Compound  Functional  Remark  Activation barrier from the separately adsorbed reactants [eV]
the reaction cyclo[CCHCHCHCHCH]* + O* → cyclo[CCCHCHCHCH]* + OH* on Mo(321)  r²SCAN+rVV10//rev-vdW-DF2  the same calculation in rev-vdW-DF2 missed its lab check  1.23
CH3NCH2* + O* → CH3NCH* + OH* step on the (0001) surface of Ru  RPBE//rev-vdW-DF2  -  1.32